Si8 Ta1 W3 (#12), [100] axis strained by +3%, remaining dimensions unchanged by LDA -> electronic density of states near the Fermi level (within about 0.4 eV) 0.230 states/eV per atom
Hf1 O4 Zr1 (#88) by PBE0@PBE -> computed VBM–CBM gap 7.00 eV
Hf3S3Te2Se (P31m), +2% uniaxial strain along [11-20] by LDA -> computed VBM–CBM gap 0.00 eV
K1 Na1 O1 (#216), at 20 GPa by r2SCAN -> volume 13.7 Å3/atom
C2 Ge1 Si1 (#187) by rVV10 -> computed VBM–CBM gap 1.53 eV
Ge2 Hf3 (#127), [110] axis strained uniaxially by +2.4% by PET-MAD-S 1.6 (machine-learned potential) -> strain energy E_s 4.259 meV/atom, uniaxial stress (+ tensile, − compressive) 3.125 GPa
Si9 Sn1 (#119), [001] axis strained by +1%, remaining dimensions unchanged by PBEsol -> strain energy E_s 0.928 meV/atom, uniaxial stress (+ tensile, − compressive) 1.405 GPa
Hg1 S2 Zn1 (#156) by PBEsol -> volume 22.2 Å3/atom
3R-MoSSe (#160) by LAK (remark: doubtful: it includes the strain energy of another functional's geometry) -> heat of formation -0.79 eV/atom
GeSi5N8 (Pm), -2.4% biaxial strain in the (001) plane by vdW-DF-cx -> computed E_g (direct) 4.213 eV
Hf1 Mo1 O4 (#4) by PBE -> heat of formation -2.57 eV/atom
fluorite-type PtAl2 (Fm-3m), -1% biaxial strain in the (001) plane by PBEsol -> mass per unit volume 8.126 g/cm^3, mean NN distance 2.548 angstrom, minimum distance from Pt to its nearest neighbors 2.548 angstrom, largest Pt–ligand distance in the first coordination shell 2.548 angstrom, strain perpendicular to the (001) plane 1.338 % [observed: unstrained PtAl2 (Fm-3m): density = 7.963 g/cm³ (X-ray)]
Hf3 Se8 Sn1 (#164), biaxially strained by +1.6% in the (0001) plane by r2SCAN+D3(BJ)-ATM -> volume 26.4 Å3/atom
Al2 In2 N6 Sc1 Y1 (#156), [0001] axis strained uniaxially by +1% by PBEsol -> unit-cell parameter a 3.171 angstrom, lattice parameter c 15.56 angstrom, mass per unit volume 6.149 g/cm^3, mean NN distance 2.207 angstrom, minimum distance from Y to its nearest neighbors 2.326 angstrom, largest Y–ligand distance in the first coordination shell 2.334 angstrom
S1 Se3 Zr2 (#8), keeping the Sn₂Se₃S lattice by PBE+D3(BJ) (remark: doubtful) -> electron effective mass m* 0.56 m_0
Mn1 S1 (#194), [11-20] axis strained by -2.4%, remaining dimensions unchanged by PBE -> mean NN distance 2.496 angstrom, minimum distance from S to its nearest neighbors 2.496 angstrom, largest S–ligand distance in the first coordination shell 2.522 angstrom
Ag1 Na1 Sn1 (#194) by PBE -> heat of formation -0.13 eV/atom
Ge5SiN8 (I-4), -0.5% biaxial strain in the (001) plane by PET-OMat-S (machine-learned potential) -> volume 11.3 Å3/atom
Mo (Im-3m) by r2SCAN -> electronic density of states near the Fermi level (within about 0.2 eV) 0.564 states/eV per atom, mean carrier speed at the Fermi energy 8.257 10⁵ m/s, Hill-averaged shear modulus G_H 125.1 GPa, Young's modulus E in the Hill approximation 325.9 GPa, single-crystal elastic constant C11 491.9 GPa, single-crystal elastic constant C12 165.7 GPa [observed: shear modulus = 125 GPa (polycrystal, 293 K), Young's modulus = 343 GPa (298 K, wire), C11 = 460 GPa (bcc, single crystal, 298 K), C12 = 172 GPa (single crystal, 293 K)]
B20 NiSi (#198) by r2SCAN -> electronic density of states near the Fermi level (within about 0.2 eV) 0.311 states/eV per atom
Al4 Ni3 Pt1 (#146), [0001] axis strained uniaxially by -0.5% by AM05 (remark: doubtful) -> electronic density of states near the Fermi level (within about 0.2 eV) 0.255 states/eV per atom
Mo3 O12 W1 (#6), biaxially strained by +0.5% in the (001) plane by PBE0 -> computed VBM–CBM gap 3.44 eV
Pb5S4Se (I4/mmm), at 3 GPa by LDA -> volume 24.5 Å3/atom
B1 Cr2 Mo4 (#227) by PBE -> net magnetic moment μ 0.00 Bohr magnetons per atom